Computed values

the gas-phase ligand exchange MoCl5 + Al(CH3)3 → Mo(CH3)Cl4 + Al(CH3)2Cl
functional: ωB97X-D3(BJ)
ΔSr(T = 298 K, P = 1 bar): 8.5 J/(mol K)
ΔZPE_rxn: 3.8 kJ mol⁻¹

InGaZnO4 in the amorphous phase, In atom (neighbours O at 2.06, 2.09, 2.13, 2.18 and 2.27 Å; nearest metal Ga at 2.95 Å; 5.28 Å from the defect) at an O vacancy holding one H (charge 0; as H on metal; the missing O was bonded to 2 In and 1 Zn; nearest metals In at 1.9 Å, In at 2.2 Å, Zn at 2.4 Å, Ga at 3.4 Å and Ga at 3.6 Å)
functional: r²SCAN
remark: a learned potential made the glass; it may ionize in a larger cell; this form is never the stable one in HSE06
s-orbital spin population in the atom's PAW sphere: 0.003 electrons
atomic p spin population (PAW sphere): 0.001 electrons
l = 2 spin population in the atom's PAW augmentation sphere: 0.000 electrons